double perovskite Ba₂NaIO₆ / r²SCAN + spin-orbit coupling / VB split-off energy 0.018 eV / spin splitting of the valence band 0.00 meV / valence-band spin-splitting strength α_v 0.00 eV Å / spin-orbit-induced spin splitting in the conduction band 0.00 meV / spin-splitting coefficient α_CB 0.00 eV Å
V₆SiC₄ (No. 63) / r²SCAN / stiffness coefficient c44 117 GPa / stiffness coefficient c55 185 GPa / stiffness coefficient c66 204 GPa